r²SCAN+rVV10 gives 5-atom Rh cluster on CH3-covered Si(111) with full coverage of one CH3 on each top-layer Si atom (lowest heaped or upright form) (remark: may include a change of the surface itself) a minimum Rh-Rh interatomic distance in the cluster of 2.40 Å, a shortest distance to a surface H atom of 1.93 Å, a net spin magnetization of the cluster by Hirshfeld partitioning of 4.9 Bohr magnetons and an E_adh (vs. isolated cluster at its as-adsorbed geometry, positive if bound) of 2.86 eV.
r²SCAN+rVV10 gives Rh_5 cluster supported on a MoSe2 monolayer (lowest heaped or upright form) a minimum Rh-Rh interatomic distance in the cluster of 2.39 Å, a shortest distance to a surface Se atom of 2.28 Å, a Q_Bader of the cluster of 0.14 e, a net spin magnetization of the cluster by Hirshfeld partitioning of 0.9 Bohr magnetons and an E_adh (vs. isolated cluster at its as-adsorbed geometry, positive if bound) of 5.40 eV.
r²SCAN+rVV10 gives Rh_4 on clean TiN(100) (lowest heaped or upright form) a minimum Rh-Rh interatomic distance in the cluster of 2.48 Å, a shortest distance to a surface N atom of 1.94 Å, a Q_Bader of the cluster of -1.33 e, a net spin magnetization of the cluster by Hirshfeld partitioning of 0.0 Bohr magnetons and an E_adh (vs. isolated cluster at its as-adsorbed geometry, positive if bound) of 8.95 eV.
r²SCAN+rVV10 gives Rh_5 on clean MgO(100) (lowest flat-lying form) (remark: the flat form isn't level) a minimum Rh-Rh interatomic distance in the cluster of 2.40 Å, a shortest distance to a surface O atom of 2.10 Å, a Q_Bader of the cluster of -0.64 e, a net spin magnetization of the cluster by Hirshfeld partitioning of 6.7 Bohr magnetons and an E_adh (vs. isolated cluster at its as-adsorbed geometry, positive if bound) of 4.07 eV.